DFT results

[HSE06] AlN (aluminum nitride), lithium-vacancy pair (Li(Al)–V(N)), charge -2, spin 1/2, about Cs symmetry: net spin on all the Al atoms = 0.70 electrons, net spin on all the Li atoms = 0.02 electrons, net spin on all the N atoms = 0.28 electrons
[r²SCAN on HSE06 geometries] α-aluminum oxide (space group R-3c, rhombohedral), gallium-copper pair (Ga(Al)–Cu(i)), charge +2, spin 1/2, about C1 symmetry: net spin on all the Al atoms = 0.00 electrons, net spin on all the Cu atoms = 0.63 electrons, net spin on all the Ga atoms = 0.00 electrons, net spin on all the O atoms = 0.37 electrons